DFT results

We ran r2SCAN meta-GGA on the (001) surface of Ba8NiPdAu2 in P2/m (outermost layer a half layer of Ba, subsurface 2 Au) and found that its work function is 2.5 eV.

We ran r2SCAN meta-GGA on the (111) surface of FeAl3 in P42/mnm (ending in 2 Al over Fe) and found that its work function is 4.5 eV.

When the (10-11) surface of Ag2NiCr3Se8 in R-3m (outermost layer a half layer of Se, subsurface Ag) is calculated with r2SCAN meta-GGA, the work function is 5.5 eV.

When the (01-12) surface of Nb2O3F3 in R-3m (outermost layer a half layer of OF, subsurface Nb) is calculated with r2SCAN meta-GGA, the work function is 5.1 eV.

We ran r2SCAN meta-GGA on the (110) surface of half-Heusler ThPtSn (outermost layer ThPtSn, subsurface ThPtSn) and found that its work function is 3.6 eV.

When the (001) surface of tetragonal CuCr2O4 in I4_1/amd (outermost layer Cr2O4, subsurface Cu) is calculated with r2SCAN meta-GGA, the work function is 5.2 eV.

We ran r2SCAN meta-GGA on the (0001) surface of MgZr2N in R-3m (outermost layer Mg, subsurface Zr) and found that its work function is 4.0 eV.

We ran r2SCAN meta-GGA on the (112) surface of YAuAl3 in I4mm (outermost layer Au, subsurface YAl2) and found that its work function is 4.1 eV.

We ran r²SCAN+rVV10 on the (110) surface of BaSrAs6 in Cm (ending in half a plane of As over As and Sr) and found that its work function is 4.2 eV.

When the (101) surface of Ti5Mn3 in P4/mmm (outermost layer Ti, subsurface Ti, Ti, Ti and Ti) is calculated with r2SCAN meta-GGA, the work function is 3.6 eV.

When the (010) surface of Dy2Ni3B6 in Cmmm (outermost layer a half layer of Dy, subsurface Dy) is calculated with r2SCAN meta-GGA, the work function is 2.9 eV.

We ran r2SCAN meta-GGA on the (010) surface of BaSrGa3 in Cmcm (outermost layer Ba, subsurface Ga) and found that its work function is 2.1 eV.

When the (001) surface of NiPt3 in P4/mmm (outermost layer Pt, subsurface Ni) is calculated with r2SCAN meta-GGA, the work function is 5.5 eV.

We ran r2SCAN meta-GGA on the (100) surface of BaCu5AgP2 in P4/mmm (outermost layer Cu3P2, subsurface BaCu2Ag) and found that its work function is 5.1 eV.

When the (11-20) surface of LaMgPd in P-62m (outermost layer Mg, subsurface 2 La) is calculated with r2SCAN meta-GGA, the work function is 2.8 eV.

We ran r2SCAN meta-GGA on the (100) surface of Ti5NbSb2 in P-4m2 (outermost layer a half layer of Ti, subsurface TiNbSb) and found that its work function is 3.5 eV.

We ran r2SCAN meta-GGA on the (001) surface of La3Ni2P2N3 in I4/mmm (ending in LaN over N) and found that its work function is 1.8 eV.

We ran r2SCAN meta-GGA on the (100) surface of CuAu-I-type MnPd (outermost layer Pd, subsurface Mn) and found that its work function is 4.3 eV.

When the (001) surface of Zn3Al5 in P4/mmm (ending in half a plane of Zn over Zn and Al) is calculated with r2SCAN meta-GGA, the work function is 4.0 eV.

We ran r2SCAN meta-GGA on the (100) surface of Cu8O7 in Cm (outermost layer O, subsurface O and 4 Cu) and found that its work function is 6.0 eV.

When the (10-10) surface of HfCo6Ge6 in P6/mmm (outermost layer a half layer of Ge, subsurface HfCo2Ge2) is calculated with r2SCAN meta-GGA, the work function is 4.7 eV.

When the (111) surface of MgAg2Zn in Fm-3m (outermost layer a half layer of Ag, subsurface Mg) is calculated with r2SCAN meta-GGA, the work function is 3.8 eV.

When the (10-11) surface of Nb2Be17 in R-3m (outermost layer a half layer of Be, subsurface Be and 4 Be) is calculated with r2SCAN meta-GGA, the work function is 4.7 eV.

We ran r²SCAN+rVV10 on the (103) surface of Ba7SnBi2O2 in I4/mmm (ending in half a plane of Sn over Ba) and found that its work function is 2.2 eV.

We ran r2SCAN meta-GGA on the (120) surface of Ge7Si9 in P1 (outermost layer Ge4Si4, subsurface Ge3Si5) and found that its work function is 4.8 eV.

When the (21-31) surface of Sr6Rh5O15 in R32 (outermost layer O (out of RhO2), subsurface Sr (out of SrO), a half layer of O, Rh, SrO, RhO, 2 O and RhO2) is calculated with r2SCAN meta-GGA, the work function is 3.9 eV.

We ran r2SCAN meta-GGA on the (110) surface of ZrAuIn in F-43m (outermost layer ZrAuIn, subsurface ZrAuIn) and found that its work function is 4.1 eV.

We ran r2SCAN meta-GGA on the (11-21) surface of NbMnGe in P-62m (outermost layer MnGe, subsurface Nb) and found that its work function is 4.4 eV.

When the (111) surface of κ-Co3AlC in Pm-3m (outermost layer C, subsurface Co3Al) is calculated with r2SCAN meta-GGA, the work function is 5.3 eV.

When the (001) surface of B4C in P1 (outermost layer 2 B, subsurface 2 B, C, C, 2 B, 2 B, B3C, 2 B, 2 B, C, C and 2 B) is calculated with r2SCAN meta-GGA, the work function is 4.7 eV.

We ran r2SCAN meta-GGA on the (0001) surface of Gd2CCl in R-3m (outermost layer Gd, subsurface C) and found that its work function is 3.6 eV.

We ran r2SCAN meta-GGA on the (101) surface of alpha-ThSi2-type LaSi2 (outermost layer La, subsurface Si) and found that its work function is 2.3 eV.